DFT results

KZnSnTe3 (P21/m, #11) was studied in r2SCAN+rVV10, where its ⟨q_Bader⟩(K) equals 0.80 e, its ⟨q_Bader⟩(Zn) equals 0.56 e, its ⟨q_Bader⟩(Sn) equals 0.82 e and its ⟨q_Bader⟩(Te) equals -0.72 e. La2AsO2 (I4/mmm, #139) was studied in DFT (r2SCAN), where its bare conduction-electron plasma energy Ep equals 3.65 eV, its lowest bare plasma energy over all polarisations equals 0.17 eV, its first (lowest) plasmon energy equals 1.92 eV, its width Δ(ħω) of the transparency band above the plasmon equals 1.22 eV, its solar absorptivity of the opaque material equals 57 % and its daylight transmittance of a 10 nm film equals 95 %. CaPt2Sn (P63/mmc, #194) was studied in DFT (r2SCAN), where its electronic DOS at the Fermi energy equals 0.53 per eV per atom. Within DFT (r2SCAN), Ca2AgGa3Al4 (P-4m2, #115) is found to have an imaginary part of the dielectric constant due to interband transitions at 0.5 eV of 31, an imaginary part of the dielectric constant due to interband transitions at 0.75 eV of 27, an imaginary part of the dielectric constant due to interband transitions at 1 eV of 31, an imaginary part of the dielectric constant due to interband transitions at 1.25 eV of 19, an imaginary part of the dielectric constant due to interband transitions at 1.5 eV of 27 and an imaginary part of the dielectric constant due to interband transitions at 2 eV of 24. Tl2BiU3O12 (R-3m, #166) was studied in DFT (r2SCAN), where its magnetic moment at the Bi site equals 0.10 Bohr magnetons and its magnetic moment at the U site equals 0.04 Bohr magnetons. Within DFT (r2SCAN), Sc4Co3In (P4/mmm, #123) is found to have a main component Vzz of the EFG tensor at In of -7.79 ×10²¹ V/m², an In-site field-gradient asymmetry parameter of 0.00, an absolute value of eQV_zz/h at the indium nucleus of 145 MHz and a highest In NQR frequency of 24.2 MHz. Within DFT (r2SCAN), CaLa2Pt (R3m) is found to have a worst-axis resistivity scaling figure of merit ρ0 × λ of 71.9 ×10⁻¹⁶ Ω m² and a degree of spin polarization of the current of 11 %. Within r2SCAN+rVV10, Y8SnBi3Te4 (R-3m, #166) is found to have a real part of the dielectric function at 633 nm of 8.4 and an imaginary part of the dielectric function at 633 nm of 8.1.